Calculated properties

r2SCAN predicts that Co₂Ga₃ (0001) (P-3m1, trigonal) (top layer Ga, then Co) has a specific surface energy of 1.61 J/m².
r2SCAN gives SrMg₂O₃ (0 1 1) (Immm, orthorhombic) (top layer a half-occupied layer of Sr, then O) a calculated Eg,surf of 2.97 eV.
r2SCAN predicts that the vacancy–Zr complex (V_O–Zr_Hf) in hafnium oxide (Pca2₁, orthorhombic) has a (2+/+) double donor level above the valence band of 2.89 eV, a (+/0) donor level above the valence band of 3.07 eV, a (0/-) acceptor level above the valence band of 4.37 eV and a (-/2-) double acceptor level above the valence band of 4.61 eV.
r2SCAN with HSE06 band edges predicts that a Si dopant on a vanadium site in BaAg₂MgV₂O₈ (P-3, trigonal) (remark: further charges may be stable) has a number of unpaired electrons in the 0 charge state of 1 and a number of unpaired electrons in the -1 charge state of 0.00.